{"formula": "CaCoPH", "sg": "R-3m", "xc": "DFT (PBEsol)", "formation energy per atom [eV/atom]": -0.67}
{"formula": "CdZrIrNi intermetallic", "sg": "F-43m", "xc": "HSE06 hybrid DFT", "formation energy per atom [eV/atom]": -0.43}